First-principles data

compound & system & functional & remark & result \\
\hline
amorphous phase of In-Ga-Zn-O with 1:3:2 cation stoichiometry & O atom (bonded to 2 Ga and 1 Zn; 2.93 Å from the defect) at an O vacancy (charge 0; the missing O was bonded to 2 Ga and 1 Zn; nearest metals Ga at 1.5 Å, Ga at 1.8 Å, Zn at 2.7 Å, Ga at 3.4 Å and Zn at 3.5 Å) & r²SCAN & such values missed their lab check; a learned potential made the glass & quadrupole coupling C_Q of ¹⁷O 6.01 MHz; field-gradient asymmetry η 0.34 \\
amorphous In-Zn-O with In:Zn = 1:2 & O atom (bonded to 3 In and 1 Zn; 3.13 Å from the defect) at an O vacancy holding two H (charge 0; as two H on metals; the missing O was bonded to 2 In and 2 Zn; nearest metals Zn at 1.9 Å, In at 2.1 Å, In at 2.2 Å, Zn at 3.0 Å and Zn at 3.3 Å) & HSE06 on r²SCAN geometries & such values missed their lab check; a learned potential made the glass & quadrupole coupling C_Q of ¹⁷O 2.41 MHz \\
amorphous phase of In-Ga-Zn-O with 4:2:3 cation stoichiometry & O atom (bonded to 1 In, 1 Ga and 2 Zn; 2.94 Å from the defect) at an O vacancy holding two H (charge +2; as one H on metal and a hydroxyl; the missing O was bonded to 3 In; nearest metals In at 2.0 Å, In at 2.2 Å, In at 2.2 Å, Ga at 3.0 Å and Zn at 3.1 Å) & HSE06 on r²SCAN geometries & such values missed their lab check; a learned potential made the glass & quadrupole coupling C_Q of ¹⁷O 3.27 MHz \\
amorphous In-Ga-Zn oxide (In:Ga:Zn = 2:3:1) & O atom (bonded to 1 In and 2 Ga at 1.85 to 2.14 Å) (the higher in coupling of 2 such), defect-free, quenched sample 2 & r²SCAN with semicore states & such values missed their lab check; a learned potential made the glass & quadrupole coupling C_Q of ¹⁷O 6.01 MHz \\
amorphous phase of In-Ga-Zn-O with 2:2:1 cation stoichiometry & O atom (bonded to 2 In and 1 Ga; 3.89 Å from the defect) at interstitial H (charge +1; as a hydroxyl; nearest metals Ga at 2.3 Å, Ga at 2.4 Å, Ga at 2.6 Å, Zn at 2.7 Å and In at 2.7 Å) & LAK on r²SCAN geometries & such values missed their lab check; a learned potential made the glass & quadrupole coupling C_Q of ¹⁷O 4.46 MHz \\
amorphous In-Ga-O with In:Ga = 3:1 & O atom (bonded to 3 In; 3.62 Å from the defect) at interstitial H (charge +1; as a hydroxyl; nearest metals In at 2.8 Å, Ga at 2.9 Å, In at 2.9 Å, In at 3.1 Å and In at 3.1 Å) & r²SCAN & such values missed their lab check; a learned potential made the glass; includes a lasting rearrangement of the glass & quadrupole coupling C_Q of ¹⁷O 4.92 MHz; field-gradient asymmetry η 0.43 \\
amorphous InGaZnO4 of low density (4.75 g/cm³) & O atom (of a hydroxyl; neighbours Zn at 1.90 Å (which has 4 O), In at 2.42 Å (5 O); H at 0.965 Å; 0.97 Å from the defect) at interstitial H (charge -1; as a hydroxyl; nearest metals Zn at 2.5 Å, In at 2.9 Å, Ga at 3.3 Å, Ga at 3.4 Å and Zn at 3.6 Å) & LAK on r²SCAN geometries & such values missed their lab check; a learned potential made the glass; it may ionize in a larger cell; metals trap two of the electrons, and in HSE06 such forms are almost never as stable as charge +1 & quadrupole coupling C_Q of ¹⁷O -7.19 MHz; field-gradient asymmetry η 0.60 \\
amorphous phase of In-Ga-Zn-O with 2:1:1 cation stoichiometry & O atom (of a hydroxyl; neighbours Zn at 2.03 Å (which has 4 O), In at 2.21 Å (5 O), In at 2.38 Å (7 O); H at 0.969 Å; 0.97 Å from the defect) at an O vacancy holding two H (charge +2; as one H on metal and a hydroxyl; the missing O was bonded to 3 In and 1 Zn; nearest metals Zn at 1.8 Å, In at 2.1 Å, In at 2.4 Å, In at 2.4 Å and Ga at 3.8 Å) & LAK on r²SCAN geometries & such values missed their lab check; a learned potential made the glass & quadrupole coupling C_Q of ¹⁷O -7.03 MHz; field-gradient asymmetry η 0.36 \\
amorphous In-Ga-O with In:Ga = 1:2 & O atom (bonded to 3 Ga; 2.74 Å from the defect) at an O vacancy (charge 0; the missing O was bonded to 2 In and 2 Ga; nearest metals Ga at 1.5 Å, In at 1.9 Å, In at 2.3 Å, Ga at 2.5 Å and Ga at 3.4 Å) & HSE06 on r²SCAN geometries & such values missed their lab check; a learned potential made the glass & quadrupole coupling C_Q of ¹⁷O 4.93 MHz \\
amorphous Ga-Zn-O with Ga:Zn = 5:1 & O atom (bonded to 2 Ga and 1 Zn; to 3 Ga without the defect; 2.91 Å from the defect) at an O vacancy holding one H (charge +1; as H on metal; the missing O was bonded to 3 Ga; nearest metals Ga at 1.8 Å, Ga at 2.0 Å, Ga at 2.0 Å, Zn at 3.2 Å and Ga at 3.4 Å) & LAK on r²SCAN geometries & such values missed their lab check; a learned potential made the glass; includes a lasting rearrangement of the glass & quadrupole coupling C_Q of ¹⁷O -5.66 MHz \\
amorphous phase of In-Ga-Zn-O with 5:1:6 cation stoichiometry & O atom (bonded to 2 In and 2 Zn at 1.97 to 2.33 Å), quenched sample no. 2, free of defects & r²SCAN & such values missed their lab check; a learned potential made the glass; the sign means little, as η is near 1 & quadrupole coupling C_Q of ¹⁷O 2.17 MHz; field-gradient asymmetry η 0.91 \\
amorphous In-Ga-Zn oxide (In:Ga:Zn = 10:1:1) & O atom (bonded to 3 In and 1 Ga; 3.88 Å from the defect) at an O vacancy holding two H (charge 0; as two H on metals; the missing O was bonded to 4 In; nearest metals In at 2.1 Å, In at 2.2 Å, In at 2.3 Å, In at 2.3 Å and In at 3.4 Å) & LAK on r²SCAN geometries & such values missed their lab check; a learned potential made the glass & quadrupole coupling C_Q of ¹⁷O -2.61 MHz \\
amorphous phase of In-Ga-Zn-O with 2:1:3 cation stoichiometry & O atom (bonded to 2 In and 1 Ga at 1.87 to 2.15 Å), quenched sample no. 1, free of defects & HSE06 on r²SCAN geometries & such values missed their lab check; a learned potential made the glass & quadrupole coupling C_Q of ¹⁷O 4.37 MHz \\
amorphous phase of In-Ga-Zn-O with 4:1:1 cation stoichiometry & O atom (bonded to 2 In and 1 Ga at 1.85 to 2.12 Å), quenched sample no. 1, free of defects & r²SCAN & such values missed their lab check; a learned potential made the glass & quadrupole coupling C_Q of ¹⁷O 3.84 MHz; field-gradient asymmetry η 0.41 \\
amorphous phase of In-Ga-Zn-O with 1:3:6 cation stoichiometry & O atom (bonded to 1 In, 2 Ga and 1 Zn; 3.15 Å from the defect) at an O vacancy (charge 0; the missing O was bonded to 1 Ga and 3 Zn; nearest metals Zn at 1.4 Å, Zn at 1.6 Å, Zn at 2.0 Å, Ga at 2.5 Å and Zn at 2.9 Å) & r²SCAN & such values missed their lab check; a learned potential made the glass & quadrupole coupling C_Q of ¹⁷O 3.72 MHz; field-gradient asymmetry η 0.72 \\
amorphous phase of In-Ga-Zn-O with 3:1:2 cation stoichiometry & O atom (bonded to 4 In; 3.47 Å from the defect) at an O vacancy holding two H (charge +2; as one H on metal and a hydroxyl; the missing O was bonded to 1 In, 1 Ga and 2 Zn; nearest metals Zn at 1.7 Å, Ga at 2.0 Å, Zn at 2.1 Å, In at 3.0 Å and Ga at 3.4 Å) & LAK on r²SCAN geometries & such values missed their lab check; a learned potential made the glass; includes a lasting rearrangement of the glass & quadrupole coupling C_Q of ¹⁷O 2.23 MHz \\
amorphous In-Ga oxide (In:Ga = 1:1) & O atom (bonded to 1 In and 2 Ga at 1.82 to 2.14 Å), defect-free, quenched sample 4 & r²SCAN & such values missed their lab check; a learned potential made the glass & quadrupole coupling C_Q of ¹⁷O 6.47 MHz; field-gradient asymmetry η 0.30 \\
amorphous In-Ga-Zn oxide (In:Ga:Zn = 3:1:1) & O atom (bonded to 3 In and 1 Zn at 1.90 to 2.26 Å), defect-free, quenched sample 2 & HSE06 on r²SCAN geometries & such values missed their lab check; a learned potential made the glass & quadrupole coupling C_Q of ¹⁷O -1.63 MHz \\
amorphous In-Ga-Zn oxide (In:Ga:Zn = 1:4:1) & O atom (bonded to 1 In and 2 Ga at 1.85 to 2.14 Å), defect-free, quenched sample 1 & r²SCAN & such values missed their lab check; a learned potential made the glass & quadrupole coupling C_Q of ¹⁷O 5.81 MHz; field-gradient asymmetry η 0.32 \\
amorphous-phase Ga$_2$O$_3$ & O atom (bonded to 3 Ga; 3.40 Å from the defect) at an O vacancy holding one H (charge +1; as H on metal; the missing O was bonded to 3 Ga; nearest metals Ga at 1.7 Å, Ga at 1.9 Å, Ga at 2.1 Å, Ga at 3.3 Å and Ga at 3.4 Å) & LAK on r²SCAN geometries & such values missed their lab check; a learned potential made the glass & quadrupole coupling C_Q of ¹⁷O 5.03 MHz \\
amorphous In-Ga-O with In:Ga = 1:5 & O atom (bonded to 2 In and 1 Ga; 2.81 Å from the defect) at an O vacancy holding one H (charge -1; as H on metal; the missing O was bonded to 1 In and 3 Ga; nearest metals Ga at 1.5 Å, Ga at 2.1 Å, Ga at 2.1 Å, In at 2.3 Å and In at 3.5 Å) & LAK on r²SCAN geometries & such values missed their lab check; a learned potential made the glass; metals trap two of the electrons, and in HSE06 such forms are almost never as stable as charge +1 & quadrupole coupling C_Q of ¹⁷O 4.39 MHz \\
amorphous Ga-Zn oxide (Ga:Zn = 1:2) & O atom (bonded to 1 Ga and 2 Zn; to 1 Ga and 3 Zn without the defect; 1.64 Å from the defect) at interstitial H (charge -1; as a hydroxyl; nearest metals Ga at 2.3 Å, Ga at 2.5 Å, Ga at 2.6 Å, Zn at 3.1 Å and Zn at 3.1 Å) & r²SCAN & such values missed their lab check; a learned potential made the glass; metals trap two of the electrons, and in HSE06 such forms are almost never as stable as charge +1 & quadrupole coupling C_Q of ¹⁷O 3.25 MHz; field-gradient asymmetry η 0.65 \\
amorphous phase of In-Ga-Zn-O with 1:1:4 cation stoichiometry & O atom (bonded to 4 Zn; 3.11 Å from the defect) at an O vacancy holding two H (charge 0; as two H on metals; the missing O was bonded to 1 Ga and 2 Zn; nearest metals Zn at 1.8 Å, Zn at 1.9 Å, Ga at 2.4 Å, Zn at 3.3 Å and Ga at 3.3 Å) & r²SCAN & such values missed their lab check; a learned potential made the glass; the sign means little, as η is near 1 & quadrupole coupling C_Q of ¹⁷O -2.28 MHz; field-gradient asymmetry η 0.92 \\
amorphous Ga-Zn-O with Ga:Zn = 2:1 & O atom (bonded to 2 Ga and 1 Zn at 1.85 to 1.96 Å), quenched sample no. 2, free of defects & r²SCAN with semicore states & such values missed their lab check; a learned potential made the glass & quadrupole coupling C_Q of ¹⁷O 5.74 MHz \\
amorphous In-Zn-O with In:Zn = 1:3 & O atom (bonded to 2 In and 2 Zn at 1.94 to 2.15 Å), quenched sample no. 4, free of defects & HSE06 on r²SCAN geometries & such values missed their lab check; a learned potential made the glass; the sign means little, as η is near 1 & quadrupole coupling C_Q of ¹⁷O 2.07 MHz \\